PdAl4Si (palladium aluminum silicide) in P4/mmm by SCAN+rVV10 => formation energy -0.4 eV/atom
Be2Cd3Se5 in R3m by MACE-MPA-0 (machine-learned potential) => formation energy -0.6 eV/atom
Hf3ZrS8 (hafnium zirconium sulfide) in Pm by HSE06+D3(BJ) => formation energy -1.9 eV/atom
MoAu4 intermetallic in R-3m by r2SCAN => formation energy 0.1 eV/atom
In3P2N in Imm2 by PET-MAD-S 1.6 (machine-learned potential) => formation energy -0.2 eV/atom
Hg4SSe2Te in Pmm2 by HSE06 => formation energy -0.3 eV/atom
Zn2As2O7 in C2/c by r2SCAN => formation energy -1.5 eV/atom
Ti2IrCo5 intermetallic in Amm2 by r²SCAN+rVV10 => formation energy -0.2 eV/atom
MgScZr in P4/nmm by optB88-vdW => formation energy 0.0 eV/atom
InSBr in Pmn21 by LDA => formation energy -0.8 eV/atom
MgHfF6 (magnesium hafnium fluoride) in Fm-3m by SCAN+rVV10 => formation energy -4.1 eV/atom
CaNi4S4O4 in C2/m by HSE06 => formation energy -0.9 eV/atom
V4ReMo3 intermetallic in Fmmm by SevenNet-0 (machine-learned potential) (remark: doubtful: it relaxed to a cell whose proportions differ from the given one's by over 8%) => formation energy -0.1 eV/atom
RuRh3Al4 intermetallic in P4/mmm by HSE06 => formation energy -1.3 eV/atom
In2Ga2TiN5 (indium gallium titanium nitride) in R3m by r2SCAN => formation energy -0.5 eV/atom
Ca2PtB (calcium platinum boride) in R3m by SevenNet-l3i5 (machine-learned potential) => formation energy -0.6 eV/atom
BaRh2O6 in P-31m by rev-vdW-DF2 => formation energy -1.4 eV/atom
Lu4Si3GeO14 in Pm by r²SCAN+rVV10 => formation energy -3.3 eV/atom
Cd2Zn2SeTe3 in P-4m2 by MACE-MPA-0 (machine-learned potential) => formation energy -0.5 eV/atom
NbRuPtAl intermetallic in I-4m2 by r2SCAN => formation energy -0.7 eV/atom
BaBeSiO4 in Cm by LDA => formation energy -3.3 eV/atom
RuPt2Zn intermetallic in I-4m2 by r2SCAN => formation energy -0.1 eV/atom
TiNiCo4 intermetallic in F-43m by r2SCAN (remark: doubtful) => formation energy -0.1 eV/atom
SrPH in R3m by PBEsol => formation energy -0.8 eV/atom